Task: estimate the AFQMC on cohesion (against r2SCAN) result for RbNaCdO2 (C2/m).
Answer: correction by AFQMC to the cohesive energy -0.01 eV per atom

Q: What does AFQMC on cohesion (against r2SCAN) give for HgP (C2/m)?
A: The correction by AFQMC to the cohesive energy is 0.02 eV per atom.

Q: What does AFQMC on cohesion (against r2SCAN+rVV10) give for PbCd2Cl6 (P-31m)?
A: The correction by AFQMC to the cohesive energy is -0.04 eV per atom.

Task: estimate the AFQMC on cohesion (against r2SCAN) result for ZnBeO2 (Pmc21).
Answer: correction by AFQMC to the cohesive energy -0.06 eV per atom

Q: What does AFQMC on cohesion (against r2SCAN+rVV10) give for orthorhombic silicon diselenide?
A: The correction by AFQMC to the cohesive energy is -0.06 eV per atom.

Q: What does AFQMC on cohesion (against r2SCAN) give for Li4WO5 (I4)?
A: The correction by AFQMC to the cohesive energy is 0.03 eV per atom.

Task: estimate the AFQMC on cohesion (against r2SCAN+rVV10) result for CuZn2GaTe4 (I-42m).
Answer: correction by AFQMC to the cohesive energy -0.17 eV per atom

Q: What does AFQMC on cohesion (against r2SCAN+rVV10) give for As2Cl (C2/m)?
A: The correction by AFQMC to the cohesive energy is -0.08 eV per atom.

Q: What does AFQMC on cohesion (against r2SCAN) give for germanium monoxide (P212121)?
A: The correction by AFQMC to the cohesive energy is 0.03 eV per atom.

Q: What does AFQMC on cohesion (against r2SCAN) give for beryllium sulfate (I-4)?
A: The correction by AFQMC to the cohesive energy is -0.08 eV per atom.

Q: What does AFQMC on cohesion (against r2SCAN) give for tricalcium aluminate (C2/m)?
A: The correction by AFQMC to the cohesive energy is -0.11 eV per atom.

Q: What does AFQMC on cohesion (against r2SCAN) give for ordered Ba0.5Sr0.5O (R-3m)?
A: The correction by AFQMC to the cohesive energy is -0.10 eV per atom.

Task: estimate the AFQMC on cohesion (against r2SCAN) result for AlNbO4 (C2/m).
Answer: correction by AFQMC to the cohesive energy 0.04 eV per atom

Task: estimate the AFQMC on cohesion (against r2SCAN) result for CdCl2-type magnesium chloride.
Answer: correction by AFQMC to the cohesive energy 0.05 eV per atom

Task: estimate the AFQMC on cohesion (against r2SCAN) result for Be2Ge2AsP3 (C2).
Answer: correction by AFQMC to the cohesive energy 0.05 eV per atom

Task: estimate the AFQMC on cohesion (against r2SCAN+rVV10) result for CuAlGeS4 (I-4).
Answer: correction by AFQMC to the cohesive energy -0.08 eV per atom

Task: estimate the AFQMC on cohesion (against r2SCAN) result for AlGeS (Cmcm).
Answer: correction by AFQMC to the cohesive energy 0.07 eV per atom

Q: What does AFQMC on cohesion (against r2SCAN+rVV10) give for RbSrBr3 (Cmcm)?
A: The correction by AFQMC to the cohesive energy is -0.07 eV per atom.

Task: estimate the AFQMC on cohesion (against r2SCAN) result for calcium carbide (I4/mmm).
Answer: correction by AFQMC to the cohesive energy -0.11 eV per atom

Task: estimate the AFQMC on cohesion (against r2SCAN+rVV10) result for GeAsSe (C2/m).
Answer: correction by AFQMC to the cohesive energy -0.06 eV per atom

Q: What does AFQMC on cohesion (against r2SCAN) give for ZnBe3Se4 (I-42m)?
A: The correction by AFQMC to the cohesive energy is -0.01 eV per atom.

Q: What does AFQMC on cohesion (against r2SCAN) give for Tl2BaO2 (R-3m)?
A: The correction by AFQMC to the cohesive energy is 0.00 eV per atom.

Q: What does AFQMC on cohesion (against r2SCAN) give for rock-salt barium sulfide?
A: The correction by AFQMC to the cohesive energy is -0.03 eV per atom.

Task: estimate the AFQMC on cohesion (against r2SCAN+rVV10) result for CuCd2AlTe4 (I-42m).
Answer: correction by AFQMC to the cohesive energy -0.14 eV per atom

Q: What does AFQMC on cohesion (against r2SCAN) give for mercury tungstate (C2/c)?
A: The correction by AFQMC to the cohesive energy is 0.05 eV per atom.

Task: estimate the AFQMC on cohesion (against r2SCAN) result for β-sodium aluminate.
Answer: correction by AFQMC to the cohesive energy 0.01 eV per atom

Task: estimate the AFQMC on cohesion (against r2SCAN) result for Li2HgSnSe4 (I-42m).
Answer: correction by AFQMC to the cohesive energy 0.08 eV per atom

Task: estimate the AFQMC on cohesion (against r2SCAN) result for rock-salt barium telluride (Fm-3m).
Answer: correction by AFQMC to the cohesive energy -0.04 eV per atom

Q: What does AFQMC on cohesion (against r2SCAN) give for Sr3Sc2O6 (I4/mmm)?
A: The correction by AFQMC to the cohesive energy is -0.14 eV per atom.

Q: What does AFQMC on cohesion (against r2SCAN) give for GeSi2O6 (C2/c)?
A: The correction by AFQMC to the cohesive energy is 0.00 eV per atom.

Task: estimate the AFQMC on cohesion (against r2SCAN) result for Mg2InSbO6 (R3).
Answer: correction by AFQMC to the cohesive energy -0.03 eV per atom

Task: estimate the AFQMC on cohesion (against r2SCAN) result for ordered MgSe0.2S0.8 (R-3m).
Answer: correction by AFQMC to the cohesive energy 0.02 eV per atom